{"compound": "cubic perovskite AlLaO₃", "system": "+3% uniaxial strain along [111]", "method": "PET-OMAD-S (machine-learned potential)", "total energy per atom referenced to zero strain [meV/atom]": 9.515, "uniaxial stress σ (positive in tension) [GPa]": 8.727}
{"compound": "AsNb₂P", "space_group": "Imm2", "system": "+1.5% uniaxial strain along [001]", "method": "DFT-PBEsol", "total energy per atom referenced to zero strain [meV/atom]": 1.967, "uniaxial stress σ (positive in tension) [GPa]": 2.712}